Simulation summary

Mo substituting for Ta in TiSi3TaC5 [P3m1] (1 in 4) was studied in r²SCAN, where its lattice constant a equals 3.175 angstrom, its unit cell dimension c equals 13.28 angstrom, its mean dopant-site bond length (CN = 4) equals 2.002 angstrom and its change in cell volume per atom equals -0.661 %.
Y substituting for Ca (next to 3 Ga, 7 In and 3 Pt) in Ca2Pt2In3Ga [Cm] (1 in 8) was studied in r²SCAN, where its lattice constant a equals 10.45 angstrom, its lattice parameter b equals 4.398 angstrom, its unit cell dimension c equals 7.549 angstrom, its mean dopant-site bond length (CN = 13) equals 3.284 angstrom and its change in cell volume per atom equals -0.400 %.
Within HSE, Nowotny–Juza ZnLiAs is found to have a lattice constant a of 5.932 angstrom, a mass density of 4.684 g/cm3, an average nearest-neighbor distance of 2.569 angstrom and a shortest interatomic contact of 2.569 angstrom. Experiment gives it a = 5.94 Å (C1) and a density of 4.58 g/cm³ (zincblende).
ilmenite TiNiO3 [R-3] was studied in r²SCAN, where its lattice constant a equals 5.030 angstrom and its unit cell dimension c equals 13.73 angstrom. Experiment gives it a = 5.031, c = 13.788 Å (ilmenite, 298 K).
As_Ru in pyrite-type RuO2 (on 1 of 8 sublattice sites) was studied in r²SCAN, where its lattice constant a equals 4.827 angstrom, its mean dopant-site bond length (CN = 6) equals 1.893 angstrom and its change in cell volume per atom equals -0.680 %.
Within r²SCAN, Hf_Nb (site 1 of 2) in monoclinic Nb6C5 (on 1 of 18 sublattice sites) is found to have a lattice constant a of 5.496 angstrom, a lattice parameter b of 9.513 angstrom, a unit cell dimension c of 5.488 angstrom, a mean dopant-site bond length (CN = 5) of 2.244 angstrom and a change in cell volume per atom of 0.566 %.
tetragonal Cu2Ag [I4/mmm] was studied in r²SCAN, where its lattice constant a equals 2.747 angstrom and its unit cell dimension c equals 10.68 angstrom.
rhombohedral CdCsAs3O6 [R3] was studied in GGA-PBEsol, where its lattice constant a equals 9.715 angstrom and its unit cell dimension c equals 8.001 angstrom.
Ge_C (next to 3 Nb and 1 Si) in trigonal Nb2ZrSi2C5 [P3m1] (on 1 of 20 sublattice sites) was studied in r²SCAN, where its lattice constant a equals 3.314 angstrom, its unit cell dimension c equals 14.07 angstrom, its mean dopant-site bond length (CN = 4) equals 2.454 angstrom and its change in cell volume per atom equals 2.570 %.
trigonal Ir2SrP2 [P32] was studied in r²SCAN, where its lattice constant a equals 6.730 angstrom and its unit cell dimension c equals 7.108 angstrom.
A 2D sheet of In4S5Br (pair in the close arrangement) was studied in GGA-PBEsol, where its lattice constant a equals 7.866 angstrom, its lattice parameter b equals 12.95 angstrom, its separation of the outermost nuclei along the surface normal equals 7.863 angstrom and its shortest Br–Br distance equals 3.677 angstrom.
Within r²SCAN, triclinic CrInBF6 [P1] is found to have a lattice constant a of 4.808 angstrom, a lattice parameter b of 5.528 angstrom and a unit cell dimension c of 5.887 angstrom.